{"formula": "Ca2La2Pd3", "sg": "R-3m", "xc": "r2SCAN", "reflectance (450 nm) [%]": 42, "reflectance (550 nm) [%]": 50, "reflectance (633 nm) [%]": 55, "reflectance (650 nm) [%]": 56}
{"formula": "Sc2IrAl3", "sg": "P63/mmc", "xc": "r2SCAN", "reflectance (450 nm) [%]": 46, "reflectance (550 nm) [%]": 56, "reflectance (633 nm) [%]": 56, "reflectance (650 nm) [%]": 57}
{"formula": "La2Ni4In5", "sg": "Fmmm", "xc": "r2SCAN", "reflectance (450 nm) [%]": 53, "reflectance (550 nm) [%]": 50, "reflectance (633 nm) [%]": 53, "reflectance (650 nm) [%]": 54}
{"formula": "Zr2CuAs", "sg": "P21/m", "xc": "r2SCAN", "reflectance (450 nm) [%]": 42, "reflectance (550 nm) [%]": 43, "reflectance (633 nm) [%]": 42, "reflectance (650 nm) [%]": 42}
{"formula": "Sr2Au3Ga4Ge", "sg": "P-4m2", "xc": "r2SCAN", "reflectance (450 nm) [%]": 53, "reflectance (550 nm) [%]": 60, "reflectance (633 nm) [%]": 66, "reflectance (650 nm) [%]": 66}
{"formula": "YScAuZn", "sg": "F-43m", "xc": "r2SCAN", "reflectance (450 nm) [%]": 33, "reflectance (550 nm) [%]": 37, "reflectance (633 nm) [%]": 46, "reflectance (650 nm) [%]": 48}
{"formula": "YPdAgIn", "sg": "F-43m", "xc": "r2SCAN", "reflectance (450 nm) [%]": 27, "reflectance (550 nm) [%]": 56, "reflectance (633 nm) [%]": 66, "reflectance (650 nm) [%]": 68}
{"formula": "LaPdSb3", "sg": "Pbcm", "xc": "r2SCAN+rVV10", "reflectance (450 nm) [%]": 50, "reflectance (550 nm) [%]": 52, "reflectance (633 nm) [%]": 54, "reflectance (650 nm) [%]": 55}
{"formula": "YSc2Pt", "sg": "Immm", "xc": "r2SCAN", "reflectance (450 nm) [%]": 50, "reflectance (550 nm) [%]": 54, "reflectance (633 nm) [%]": 55, "reflectance (650 nm) [%]": 55}
{"formula": "Li2Pd3B", "sg": "P4332", "xc": "r2SCAN", "reflectance (450 nm) [%]": 56, "reflectance (550 nm) [%]": 55, "reflectance (633 nm) [%]": 53, "reflectance (650 nm) [%]": 53}
{"formula": "Y5NiRh4", "sg": "P4/mmm", "xc": "r2SCAN", "reflectance (450 nm) [%]": 35, "reflectance (550 nm) [%]": 41, "reflectance (633 nm) [%]": 53, "reflectance (650 nm) [%]": 56}
{"formula": "Ba2SrZn3", "sg": "P4/mmm", "xc": "r2SCAN", "reflectance (450 nm) [%]": 65, "reflectance (550 nm) [%]": 59, "reflectance (633 nm) [%]": 58, "reflectance (650 nm) [%]": 57}
{"formula": "Rh2GaAl", "sg": "Pmma", "xc": "r2SCAN", "reflectance (450 nm) [%]": 44, "reflectance (550 nm) [%]": 42, "reflectance (633 nm) [%]": 44, "reflectance (650 nm) [%]": 45}
{"formula": "Ca4In3Al", "sg": "P4/mmm", "xc": "r2SCAN", "reflectance (450 nm) [%]": 60, "reflectance (550 nm) [%]": 54, "reflectance (633 nm) [%]": 66, "reflectance (650 nm) [%]": 66}
{"formula": "Th5GeSe4", "sg": "Immm", "xc": "r2SCAN+rVV10", "reflectance (450 nm) [%]": 27, "reflectance (550 nm) [%]": 35, "reflectance (633 nm) [%]": 56, "reflectance (650 nm) [%]": 58}
{"formula": "BaAuBi2", "sg": "Cmcm", "xc": "r2SCAN+rVV10", "reflectance (450 nm) [%]": 42, "reflectance (550 nm) [%]": 44, "reflectance (633 nm) [%]": 45, "reflectance (650 nm) [%]": 46}
{"formula": "HfZrRuIr", "sg": "F-43m", "xc": "r2SCAN", "reflectance (450 nm) [%]": 44, "reflectance (550 nm) [%]": 45, "reflectance (633 nm) [%]": 43, "reflectance (650 nm) [%]": 43}
{"formula": "La2Au4Ga3Sb", "sg": "P-4m2", "xc": "r2SCAN", "reflectance (450 nm) [%]": 51, "reflectance (550 nm) [%]": 56, "reflectance (633 nm) [%]": 55, "reflectance (650 nm) [%]": 56}
{"formula": "MgCu3", "sg": "Pm-3m", "xc": "r2SCAN", "reflectance (450 nm) [%]": 50, "reflectance (550 nm) [%]": 60, "reflectance (633 nm) [%]": 87, "reflectance (650 nm) [%]": 89}
{"formula": "Y2PdIn8", "sg": "P4/mmm", "xc": "r2SCAN", "reflectance (450 nm) [%]": 67, "reflectance (550 nm) [%]": 67, "reflectance (633 nm) [%]": 67, "reflectance (650 nm) [%]": 67}
{"formula": "Ca3Mg8Zn3", "sg": "Immm", "xc": "r2SCAN", "reflectance (450 nm) [%]": 72, "reflectance (550 nm) [%]": 77, "reflectance (633 nm) [%]": 80, "reflectance (650 nm) [%]": 80}
{"formula": "Hf2TiAgN", "sg": "P4/mmm", "xc": "r2SCAN", "reflectance (450 nm) [%]": 49, "reflectance (550 nm) [%]": 50, "reflectance (633 nm) [%]": 50, "reflectance (650 nm) [%]": 50}
{"formula": "Sr2Pt3Si5", "sg": "Ibam", "xc": "r2SCAN", "reflectance (450 nm) [%]": 42, "reflectance (550 nm) [%]": 46, "reflectance (633 nm) [%]": 50, "reflectance (650 nm) [%]": 51}
{"formula": "TaNbCrMn", "sg": "P4mm", "xc": "r2SCAN", "reflectance (450 nm) [%]": 60, "reflectance (550 nm) [%]": 56, "reflectance (633 nm) [%]": 55, "reflectance (650 nm) [%]": 55}